Q: What does DFT (r2SCAN) give for B4NbTa2 (No. 71)?
A: The mean specific surface energy of the Wulff polyhedron is 2.937 J m-2, the Wulff shape flatness is 1, the crystal elongation from the Wulff construction is 1.05, the sphericity of the Wulff shape is 0.93 and the formation energy ΔEf for a 5 nm crystallite is -0.599 eV/atom.

Q: What does DFT (r2SCAN) give for FeGe2Mn3 (No. 38)?
A: The mean specific surface energy of the Wulff polyhedron is 1.185 J m-2, the area fraction of the dominant facet family in the Wulff shape is 26 %, the Wulff shape flatness is 1.06, the crystal elongation from the Wulff construction is 1.04, the sphericity of the Wulff shape is 0.95 and the formation energy ΔEf for a 5 nm crystallite is 0.042 eV/atom.

Task: estimate the r²SCAN+rVV10 result for Rb3CuSe2 (R-3c) (face: (0 0 1)).
Answer: mean specific surface energy of the Wulff polyhedron 0.30 J m-2, area fraction of the dominant facet family in the Wulff shape 51 %, Wulff shape flatness 1, crystal elongation from the Wulff construction 1.411, sphericity of the Wulff shape 0.90 and formation energy ΔEf for a 5 nm crystallite -0.940 eV/atom

Task: estimate the r²SCAN+rVV10 result for BiTe (P-3m1).
Answer: mean specific surface energy of the Wulff polyhedron 0.30 J m-2, area fraction of the dominant facet family in the Wulff shape 57 %, Wulff shape flatness 2.88, crystal elongation from the Wulff construction 1, sphericity of the Wulff shape 0.76 and formation energy ΔEf for a 5 nm crystallite -0.123 eV/atom

Task: estimate the DFT (r2SCAN) result for GeNb2 (No. 140).
Answer: mean specific surface energy of the Wulff polyhedron 2.08 J m-2, area fraction of the dominant facet family in the Wulff shape 32 %, Wulff shape flatness 1.178, crystal elongation from the Wulff construction 1, sphericity of the Wulff shape 0.97 and formation energy ΔEf for a 5 nm crystallite -0.153 eV/atom

Task: estimate the DFT (r2SCAN) result for HfCuGe (Pnma).
Answer: mean specific surface energy of the Wulff polyhedron 1.698 J m-2, area fraction of the dominant facet family in the Wulff shape 30 %, Wulff shape flatness 1.03, crystal elongation from the Wulff construction 1.02, sphericity of the Wulff shape 0.95 and formation energy ΔEf for a 5 nm crystallite -0.323 eV/atom

Task: estimate the r²SCAN+U result for Cs2Mn3S4 (No. 72).
Answer: mean specific surface energy of the Wulff polyhedron 0.38 J m-2, Wulff shape flatness 1.65, crystal elongation from the Wulff construction 1.01, sphericity of the Wulff shape 0.89 and formation energy ΔEf for a 5 nm crystallite -1.217 eV/atom

Task: estimate the r²SCAN+rVV10 result for BiScSe3 (No. 62).
Answer: mean specific surface energy of the Wulff polyhedron 0.39 J m-2, area fraction of the dominant facet family in the Wulff shape 49 %, Wulff shape flatness 1.917, crystal elongation from the Wulff construction 1.1 and formation energy ΔEf for a 5 nm crystallite -1.093 eV/atom

Q: What does DFT (PBEsol) give for Ca2Ge3O8 (C2/m) (face: (1 0 0))?
A: The mean specific surface energy of the Wulff polyhedron is 0.90 J m-2, the area fraction of the dominant facet family in the Wulff shape is 41 %, the Wulff shape flatness is 1.122, the crystal elongation from the Wulff construction is 1.19, the sphericity of the Wulff shape is 0.92 and the formation energy ΔEf for a 5 nm crystallite is -2.182 eV/atom.

Q: What does r²SCAN+rVV10 give for Fe6InN2Zn (No. 12)?
A: The mean specific surface energy of the Wulff polyhedron is 1.623 J m-2, the area fraction of the dominant facet family in the Wulff shape is 41 %, the Wulff shape flatness is 1.13, the crystal elongation from the Wulff construction is 1.04, the sphericity of the Wulff shape is 0.90 and the formation energy ΔEf for a 5 nm crystallite is 0.104 eV/atom.

Q: What does r²SCAN+rVV10 give for Ba3GeCl2 (C2/m)?
A: The mean specific surface energy of the Wulff polyhedron is 0.43 J m-2, the area fraction of the dominant facet family in the Wulff shape is 36 %, the Wulff shape flatness is 1.299, the crystal elongation from the Wulff construction is 1.03, the sphericity of the Wulff shape is 0.90 and the formation energy ΔEf for a 5 nm crystallite is -1.685 eV/atom.

Task: estimate the DFT (r2SCAN) result for Rh3Te4 (No. 12).
Answer: mean specific surface energy of the Wulff polyhedron 0.472 J m-2, area fraction of the dominant facet family in the Wulff shape 45 %, Wulff shape flatness 1.54, crystal elongation from the Wulff construction 1.16, sphericity of the Wulff shape 0.84 and formation energy ΔEf for a 5 nm crystallite -0.335 eV/atom

Q: What does DFT (r2SCAN) give for ZrTi2Co (P4/mmm)?
A: The mean specific surface energy of the Wulff polyhedron is 1.85 J m-2, the area fraction of the dominant facet family in the Wulff shape is 37 %, the Wulff shape flatness is 1.12, the crystal elongation from the Wulff construction is 1, the sphericity of the Wulff shape is 0.94 and the formation energy ΔEf for a 5 nm crystallite is 0.105 eV/atom.

Task: estimate the rev-vdW-DF2 result for ZrSe5 (Cmcm).
Answer: mean specific surface energy of the Wulff polyhedron 0.29 J m-2, area fraction of the dominant facet family in the Wulff shape 55 %, Wulff shape flatness 3.18, crystal elongation from the Wulff construction 1.44, sphericity of the Wulff shape 0.70 and formation energy ΔEf for a 5 nm crystallite -0.626 eV/atom

Q: What does DFT (r2SCAN) give for Al4Fe3Mn (No. 139)?
A: The mean specific surface energy of the Wulff polyhedron is 1.783 J m-2, the area fraction of the dominant facet family in the Wulff shape is 47 %, the Wulff shape flatness is 1.05, the crystal elongation from the Wulff construction is 1, the sphericity of the Wulff shape is 0.95 and the formation energy ΔEf for a 5 nm crystallite is -0.025 eV/atom.

Task: estimate the DFT (r2SCAN) result for perovskite CeO3Sr.
Answer: mean specific surface energy of the Wulff polyhedron 0.94 J m-2, area fraction of the dominant facet family in the Wulff shape 51 %, Wulff shape flatness 1.04, crystal elongation from the Wulff construction 1.003, sphericity of the Wulff shape 0.94 and formation energy ΔEf for a 5 nm crystallite -3.309 eV/atom

Task: estimate the r²SCAN+rVV10 result for MgO3Zr (No. 148).
Answer: mean specific surface energy of the Wulff polyhedron 1.47 J m-2, area fraction of the dominant facet family in the Wulff shape 40 %, Wulff shape flatness 1.4, crystal elongation from the Wulff construction 1, sphericity of the Wulff shape 0.94 and formation energy ΔEf for a 5 nm crystallite -3.277 eV/atom

Task: estimate the DFT (r2SCAN) result for Fe10Si2Y (No. 12).
Answer: mean specific surface energy of the Wulff polyhedron 2.083 J m-2, area fraction of the dominant facet family in the Wulff shape 27 %, Wulff shape flatness 1.01, crystal elongation from the Wulff construction 1.04, sphericity of the Wulff shape 0.96 and formation energy ΔEf for a 5 nm crystallite 0.026 eV/atom

Q: What does DFT (r2SCAN) give for GaNTiV (No. 186)?
A: The mean specific surface energy of the Wulff polyhedron is 1.92 J m-2, the area fraction of the dominant facet family in the Wulff shape is 46 %, the Wulff shape flatness is 1, the crystal elongation from the Wulff construction is 1.47, the sphericity of the Wulff shape is 0.93 and the formation energy ΔEf for a 5 nm crystallite is -0.907 eV/atom.

Task: estimate the DFT (PBEsol) result for LuAg2 (I4/mmm).
Answer: mean specific surface energy of the Wulff polyhedron 1.346 J m-2, area fraction of the dominant facet family in the Wulff shape 31 %, Wulff shape flatness 1, crystal elongation from the Wulff construction 1.13, sphericity of the Wulff shape 0.94 and formation energy ΔEf for a 5 nm crystallite -0.133 eV/atom

Q: What does r²SCAN+rVV10 give for hcp Gd?
A: The mean specific surface energy of the Wulff polyhedron is 1.113 J m-2, the Wulff shape flatness is 1, the crystal elongation from the Wulff construction is 1, the sphericity of the Wulff shape is 0.96 and the formation energy ΔEf for a 5 nm crystallite is 0.289 eV/atom.

Task: estimate the DFT (r2SCAN) result for Cu5LaSi3 (No. 62).
Answer: mean specific surface energy of the Wulff polyhedron 1.246 J m-2, area fraction of the dominant facet family in the Wulff shape 39 %, Wulff shape flatness 1.05, crystal elongation from the Wulff construction 1.06, sphericity of the Wulff shape 0.95 and formation energy ΔEf for a 5 nm crystallite -0.173 eV/atom

Task: estimate the r²SCAN+rVV10 result for InTcZr2 (No. 225) (remark: with most of the surface rearranged).
Answer: mean specific surface energy of the Wulff polyhedron 1.75 J m-2, area fraction of the dominant facet family in the Wulff shape 46 %, Wulff shape flatness 1, crystal elongation from the Wulff construction 1, sphericity of the Wulff shape 0.96 and formation energy ΔEf for a 5 nm crystallite -0.042 eV/atom

Task: estimate the r²SCAN+rVV10 result for Ba2HfO4 (No. 55) (face: (0 1 0)).
Answer: mean specific surface energy of the Wulff polyhedron 0.61 J m-2, area fraction of the dominant facet family in the Wulff shape 74 %, Wulff shape flatness 1.56, crystal elongation from the Wulff construction 1.7, sphericity of the Wulff shape 0.792 and formation energy ΔEf for a 5 nm crystallite -3.250 eV/atom

Task: estimate the DFT (LDA) result for Hf2N2Zr (No. 166).
Answer: mean specific surface energy of the Wulff polyhedron 1.95 J m-2, area fraction of the dominant facet family in the Wulff shape 88 %, Wulff shape flatness 1, crystal elongation from the Wulff construction 1.07, sphericity of the Wulff shape 0.84 and formation energy ΔEf for a 5 nm crystallite -1.519 eV/atom

Q: What does DFT (PBEsol) give for LaO4Ra3 (No. 12)?
A: The mean specific surface energy of the Wulff polyhedron is 0.24 J m-2, the area fraction of the dominant facet family in the Wulff shape is 42 %, the Wulff shape flatness is 1.319, the crystal elongation from the Wulff construction is 1.11, the sphericity of the Wulff shape is 0.83 and the formation energy ΔEf for a 5 nm crystallite is -2.468 eV/atom.

Q: What does DFT (r2SCAN) give for Co6H (P-3m1)?
A: The mean specific surface energy of the Wulff polyhedron is 1.79 J m-2, the area fraction of the dominant facet family in the Wulff shape is 44.8 %, the Wulff shape flatness is 1.89, the crystal elongation from the Wulff construction is 1 and the formation energy ΔEf for a 5 nm crystallite is 0.191 eV/atom.

Q: What does DFT (r2SCAN) give for Hf2NTi (No. 194)?
A: The mean specific surface energy of the Wulff polyhedron is 2.02 J m-2, the area fraction of the dominant facet family in the Wulff shape is 37 %, the Wulff shape flatness is 1, the crystal elongation from the Wulff construction is 1.1, the sphericity of the Wulff shape is 0.95 and the formation energy ΔEf for a 5 nm crystallite is -0.682 eV/atom.

Q: What does r²SCAN+rVV10 give for Sr2CdIn3 (P3m1)?
A: The mean specific surface energy of the Wulff polyhedron is 0.77 J m-2, the area fraction of the dominant facet family in the Wulff shape is 45 %, the Wulff shape flatness is 1.254, the crystal elongation from the Wulff construction is 1, the sphericity of the Wulff shape is 0.93 and the formation energy ΔEf for a 5 nm crystallite is -0.364 eV/atom.

Task: estimate the DFT (r2SCAN) result for C3Cr2Ti2 (No. 166).
Answer: mean specific surface energy of the Wulff polyhedron 1.772 J m-2, Wulff shape flatness 1.25, crystal elongation from the Wulff construction 1 and formation energy ΔEf for a 5 nm crystallite -0.388 eV/atom

Task: estimate the DFT (r2SCAN) result for Al2GeMn3 (No. 123).
Answer: mean specific surface energy of the Wulff polyhedron 1.227 J m-2, Wulff shape flatness 1.06, crystal elongation from the Wulff construction 1, sphericity of the Wulff shape 0.92 and formation energy ΔEf for a 5 nm crystallite -0.065 eV/atom

Q: What does DFT (r2SCAN) give for Al2Fe3Ge (No. 164)?
A: The mean specific surface energy of the Wulff polyhedron is 1.46 J m-2, the area fraction of the dominant facet family in the Wulff shape is 50 %, the Wulff shape flatness is 1, the crystal elongation from the Wulff construction is 1.15, the sphericity of the Wulff shape is 0.95 and the formation energy ΔEf for a 5 nm crystallite is 0.077 eV/atom.